Calculated properties

monoclinic Hf2VS4 (space group C2/m)
functional: r2SCAN meta-GGA
elastic constant C44: 50.5 GPa
elastic constant C55: 38.4 GPa
elastic constant C66: 77.8 GPa
elastic constant C15: -10.6 GPa
elastic constant C25: -1.8 GPa
elastic constant C35: 2.6 GPa

LiNbO3 (space group C2/m)
functional: r2SCAN meta-GGA
remark: elastically unstable
elastic constant C44: -18.4 GPa
elastic constant C55: 26.6 GPa
elastic constant C66: 18.5 GPa
elastic constant C15: -7.1 GPa
elastic constant C25: -25.2 GPa
elastic constant C35: -22.0 GPa

orthorhombic Ca5Mg3 (space group Cmmm)
functional: r2SCAN meta-GGA
elastic constant C11: 26.9 GPa
elastic constant C12: 20.7 GPa
elastic constant C13: 19.6 GPa
elastic constant C22: 41.2 GPa
elastic constant C23: 5.1 GPa
elastic constant C33: 47.9 GPa

cubic ye'elimite (Ca4Al6O12(SO4)) (space group I-43m)
functional: r2SCAN meta-GGA
elastic constant C11: 122 GPa
elastic constant C12: 83.2 GPa
elastic constant C44: 53.6 GPa

orthorhombic Cs2AgVS4 (space group Fddd)
functional: r²SCAN+rVV10
elastic constant C11: 62.0 GPa
elastic constant C12: 15.5 GPa
elastic constant C13: 7.7 GPa
elastic constant C22: 27.8 GPa
elastic constant C23: 13.6 GPa
elastic constant C33: 27.4 GPa

monoclinic MoPd6Pt2 (space group C2/m)
functional: r2SCAN meta-GGA
elastic constant C44: 107 GPa
elastic constant C55: 101 GPa
elastic constant C66: 111 GPa
elastic constant C15: -4.1 GPa
elastic constant C25: 2.5 GPa
elastic constant C35: -1.6 GPa

terlinguaite (Hg2OCl)
functional: r²SCAN+rVV10
remark: elastically unstable
elastic constant C46: -1.2 GPa

orthorhombic In2TiO5 (space group Cmcm)
functional: r2SCAN meta-GGA
elastic constant C11: 254 GPa
elastic constant C12: 155 GPa
elastic constant C13: 122 GPa
elastic constant C22: 278 GPa
elastic constant C23: 97.9 GPa
elastic constant C33: 254 GPa

orthorhombic Hf3Cr2Ga6 (space group Pmmn)
functional: r2SCAN meta-GGA
elastic constant C11: 223 GPa
elastic constant C12: 63.0 GPa
elastic constant C13: 50.4 GPa
elastic constant C22: 208 GPa
elastic constant C23: 66.6 GPa
elastic constant C33: 215 GPa

monoclinic AuSbO4 (space group C2/c)
functional: r2SCAN meta-GGA
elastic constant C44: 26.4 GPa
elastic constant C55: 17.7 GPa
elastic constant C66: 51.2 GPa
elastic constant C15: 2.7 GPa
elastic constant C25: 5.8 GPa
elastic constant C35: -10.9 GPa

kesterite-type Cu2ZnGeTe4
functional: r²SCAN+rVV10
elastic constant C11: 80.3 GPa
elastic constant C12: 45.7 GPa
elastic constant C13: 45.6 GPa
elastic constant C33: 79.2 GPa
elastic constant C44: 36.4 GPa
elastic constant C66: 36.6 GPa

trigonal Cu2FeGaO4 (space group P-3m1)
functional: r²SCAN+U
elastic constant C11: 238 GPa
elastic constant C12: 87.6 GPa
elastic constant C13: 114 GPa
elastic constant C33: 492 GPa
elastic constant C44: 28.7 GPa
elastic constant C14: -2.0 GPa

orthorhombic Ca2LaRh2 (space group Immm)
functional: r2SCAN meta-GGA
elastic constant C44: 12.8 GPa
elastic constant C55: 32.8 GPa
elastic constant C66: 16.1 GPa

monoclinic ScNb3Mn8 (space group Cm)
functional: r2SCAN meta-GGA
elastic constant C11: 212 GPa
elastic constant C12: 18.5 GPa
elastic constant C13: 46.8 GPa
elastic constant C22: 230 GPa
elastic constant C23: 21.0 GPa
elastic constant C33: 226 GPa

orthorhombic Ag5VO4F2 (space group Amm2)
functional: r2SCAN meta-GGA
remark: elastically unstable
elastic constant C11: 146 GPa
elastic constant C12: 59.2 GPa
elastic constant C13: 81.2 GPa
elastic constant C22: 65.8 GPa
elastic constant C23: 58.5 GPa
elastic constant C33: 103 GPa

monoclinic Sc8HfZr2 (space group C2/m)
functional: r2SCAN meta-GGA
elastic constant C46: 0.0 GPa

monoclinic Sr3In3Al (space group C2/m)
functional: r2SCAN meta-GGA
elastic constant C46: 2.3 GPa

monoclinic CsY(SeO3)Cl2 (space group P21/c)
functional: r²SCAN+rVV10
elastic constant C46: -3.1 GPa

monoclinic Zr2Ta3Ge4 (space group P21/c)
functional: r2SCAN meta-GGA
elastic constant C11: 305 GPa
elastic constant C12: 127 GPa
elastic constant C13: 93.0 GPa
elastic constant C22: 314 GPa
elastic constant C23: 91.7 GPa
elastic constant C33: 324 GPa

Al2O3 (space group C2/m)
functional: r2SCAN meta-GGA
elastic constant C11: 413 GPa
elastic constant C12: 133 GPa
elastic constant C13: 103 GPa
elastic constant C22: 438 GPa
elastic constant C23: 101 GPa
elastic constant C33: 415 GPa

orthorhombic Cu5Si (space group Amm2)
functional: r2SCAN meta-GGA
elastic constant C44: 56.9 GPa
elastic constant C55: 27.6 GPa
elastic constant C66: 61.2 GPa

triclinic C14H18N2Ni2O14 (space group P-1)
functional: r²SCAN+U+rVV10
elastic constant C24: -14.7 GPa
elastic constant C25: -9.3 GPa
elastic constant C26: 8.6 GPa
elastic constant C34: -11.7 GPa
elastic constant C35: -10.0 GPa
elastic constant C36: 5.8 GPa

orthorhombic SmF3 (space group Pnma)
functional: r2SCAN meta-GGA
elastic constant C11: 212 GPa
elastic constant C12: 95.1 GPa
elastic constant C13: 108 GPa
elastic constant C22: 243 GPa
elastic constant C23: 67.7 GPa
elastic constant C33: 166 GPa

ZnBeS2 (space group R3m)
functional: r2SCAN meta-GGA
elastic constant C11: 151 GPa
elastic constant C12: 53.3 GPa
elastic constant C13: 46.0 GPa
elastic constant C33: 183 GPa
elastic constant C44: 42.1 GPa
elastic constant C14: -13.7 GPa

rhombohedral GaCr(BO3)2 (space group R-3)
functional: r²SCAN+U
elastic constant C11: 463 GPa
elastic constant C12: 152 GPa
elastic constant C13: 120 GPa
elastic constant C33: 285 GPa
elastic constant C44: 107 GPa
elastic constant C14: 29.1 GPa

monoclinic MgMnAu6 (space group C2/m)
functional: r2SCAN meta-GGA
elastic constant C46: 3.2 GPa

tetragonal SrMgAgSn2 (space group I-4m2)
functional: r2SCAN meta-GGA
elastic constant C11: 82.5 GPa
elastic constant C12: 27.9 GPa
elastic constant C13: 31.1 GPa
elastic constant C33: 97.3 GPa
elastic constant C44: 28.3 GPa
elastic constant C66: 19.8 GPa

triclinic AgCo2F6 (space group P-1)
functional: r²SCAN+U
elastic constant C44: 29.0 GPa
elastic constant C55: 32.1 GPa
elastic constant C66: 19.1 GPa
elastic constant C14: 1.0 GPa
elastic constant C15: 4.9 GPa
elastic constant C16: 3.3 GPa

orthorhombic Cu3MnO6 (space group Cmmm)
functional: r²SCAN+U
elastic constant C11: 246 GPa
elastic constant C12: 124 GPa
elastic constant C13: 124 GPa
elastic constant C22: 376 GPa
elastic constant C23: 128 GPa
elastic constant C33: 307 GPa

orthorhombic Sr6Au(CN2)2N3 (space group P21212)
functional: r2SCAN meta-GGA
elastic constant C11: 133 GPa
elastic constant C12: 47.3 GPa
elastic constant C13: 37.5 GPa
elastic constant C22: 103 GPa
elastic constant C23: 32.7 GPa
elastic constant C33: 102 GPa

LiAlSi2O6·H2O (space group P1)
functional: r2SCAN meta-GGA
elastic constant C24: -10.9 GPa
elastic constant C25: 3.5 GPa
elastic constant C26: -1.8 GPa
elastic constant C34: -3.9 GPa
elastic constant C35: 1.3 GPa
elastic constant C36: -0.7 GPa

C12H10Eu2O16 (space group P-1)
functional: r²SCAN+rVV10
elastic constant C45: 5.2 GPa
elastic constant C46: 2.2 GPa
elastic constant C56: 5.1 GPa